Simulation summary

monoclinic ScBi₂SbTe₆ (space group No. 6) | r2SCAN+D3(BJ) (remark: doubtful) | effective mass of electrons 0.36 m_0
monoclinic Sc₂Ir₃Rh₃B₄ (space group No. 10), Ru_{Ir} center (site 1 of 2), 1 out of 6 | r²SCAN (remark: doubtful) | net spin magnetic moment per cell 1.008 Bohr magnetons